First-principles data

Calculations on Ir2NbSb(100) surface (Fm-3m) with r²SCAN+rVV10 yield a surface energy of 0.31 J/m².

Calculations on orthorhombic PbF2 with HSE06 yield a computed band gap of 5.30 eV. Measurements on PbF2 (CaF2 type, Fm-3m) find a band gap of 5.0 eV (approximate).

With r2SCAN, we obtain for LaPuOF5 (P-6m2) (remark: the magnetic order is undecided) a net moment of 0.50 μB per atom.

Calculations on Na5InS4 (P21) with HSE06 yield a computed least direct gap of 3.01 eV.

Calculations on Li5Nd3C2 (P4/mmm) with r²SCAN+rVV10 (remark: 4f moments left out) yield a net moment of 0.00 μB per atom.

With r²SCAN+rVV10, we obtain for Ba3CaP2Cl2 (Cm) a net moment of 0.00 μB per atom.

With r2SCAN, we obtain for EuIn2 (P63/mmc) a shear modulus of 35 GPa and a Young's modulus of 82 GPa.

Calculations on AlRhF8 (C2/m) with r2SCAN yield a net moment of 0.00 μB per atom.